CdSeTeZn (P3m1), uniaxial strain ε = +0.8% along [11-20] by PBEsol → lattice constant a 4.290 Å, lattice constant c 7.029 Å, density 5.666 g/cm³, mean distance to the nearest neighbour 2.541 Å, shortest distance from Cd to its first shell of neighbours 2.641 Å, longest distance from Cd to its first shell of neighbours 2.805 Å
GeIrPtSi (Pm), biaxially strained by +1% in the (010) plane by PBE → lattice constant a 5.625 Å, lattice constant b 3.600 Å, lattice constant c 6.235 Å, density 12.84 g/cm³, mean distance to the nearest neighbour 2.458 Å, shortest distance from Ge to its first shell of neighbours 2.478 Å